Task: estimate the r2SCAN result for a H interstitial in CaPd6Bi (Fm-3m).
Answer: binding energy of one added H atom 0.27 eV, volume that one added H atom takes up 2.3 Å³ and change of the cell's net moment with one H atom added 0.00 μB